Simulation summary

| compound | space group | case | theory | remark | result |
|---|---|---|---|---|---|
| the gas-phase dissociation HfCl3(NCO)⁺ → HfCl2(NCO)⁺ + Cl | - | - | ωB97M-V//ωB97X-D3(BJ) | not checked against measurements | energy of dissociation at 0 K 1.76 eV |
| intermetallic LuNiSn₄ | Cmmm | structure optimized with r2SCAN, axes chosen so that b > c > a | r2SCAN + Boltzmann transport with a constant relaxation time | this method missed its lab check on Hall coefficients for a constant mean free path; a component's sign depends on the scattering that is assumed; so anisotropic that a polycrystal's value can lie far from the mean | weak-field ordinary Hall coefficient at 295 K with the magnetic field along the a axis 10.0 ×10⁻¹⁰ m³/C; weak-field ordinary Hall coefficient at 295 K with the magnetic field along the b axis -0.256 ×10⁻¹⁰ m³/C; initial slope dρ_H/dB of the ordinary Hall resistivity at 295 K for B ∥ c (negative if electron-like) 8.66 ×10⁻¹⁰ m³/C; directionally averaged low-field Hall coefficient R0 at T = 295 K 6.13 ×10⁻¹⁰ m³/C |
| CH3NCH adsorbed on Rh(111) | - | - | rev-vdW-DF2 | - | q_ads (Bader) -0.26 e; Δφ on adsorption at 1.01 nm² per adsorbate -0.84 eV; wavenumber of the stiffest harmonic adsorbate mode 3015 cm^-1 |
| diamond cubic Si | Fd-3m | Zn on Si's site next to interstitial H, charge 0, spin 1/2, about C1 symmetry, nucleus: Si with 3 Si at 2.32 to 2.35 Å and 1 Zn at 2.39 Å, with the most spin | DFT-HSE06 | probably depends on the cell's size | atomic spin population (Voronoi partitioning) 0.182 electrons; atomic s spin population ρs (PAW sphere) 0.007 electrons; local p-channel spin population (PAW-sphere projection) 0.078 electrons; Nd↑ − Nd↓ in the atom's PAW sphere 0.002 electrons |
| adsorbed HfCl₄ on Hf/N-terminated HfN(100) | - | - | detailed balance with unit sticking on r2SCAN+rVV10//rev-vdW-DF2 | the same calculation in rev-vdW-DF2 missed its lab check on binding energies; the program warned about an electronic state | lg(k_des/s⁻¹) at T = 200 °C -34.2; lg(k_des/s⁻¹) at T = 300 °C -25.1; lg(k_des/s⁻¹) at T = 400 °C -18.8 |
| low-density amorphous structure of InGaZnO₄ at 5.53 grams per cubic centimetre | - | Ga atom (bonded to 4 O at 1.85 to 1.89 Å), pristine, quenched model 2 | r2SCAN with semicore states | such values missed their lab check; a learned potential made the glass | ⁷¹Ga quadrupolar coupling constant C_Q -11.7 MHz |
| SiH₂SiH₂ adsorbed on Si-terminated t-MoSi₂(112) | - | - | rev-vdW-DF2 | this method missed its lab check; some starts fell apart, so it may be short-lived | ΔE_form (ref. SiH₄(g) and H₂(g)) -1.06 eV |
| aqueous-phase oxidation of Ge(SiH₃)(OH)₂-SiH₃ (a cluster representing SiGe) at the Ge-Si bond by the ClO⁻ ion | - | 3 additional explicit water molecules, 1 M etchant, stepwise oxidation | LC-ωPBE-D3(BJ)/SMD//B3LYP-D4 | this method missed its lab check | G(reactant complex) − G(separated reactants) at 25 °C 22.5 kJ mol⁻¹; ΔG_TS1 relative to the sum of the isolated reactants (Si–O bond making, T = 25 °C) 43.6 kJ mol⁻¹; free energy ΔG_int at 25 °C of the reaction intermediate prior to bond scission relative to the free reactants 45.3 kJ mol⁻¹; Gibbs energy of the second transition state relative to the separated reactants (Ge-O forms, Ge-Si breaks and O-Cl breaks, 25 °C) 63.2 kJ/mol; product-complex free energy at 25 °C, referenced to the free reactants -412.5 kJ mol⁻¹ |